Task: estimate the DFT (r2SCAN) result for Co4Ir3 [I4/mmm].
Answer: DOS(EF) 0.97 per eV per atom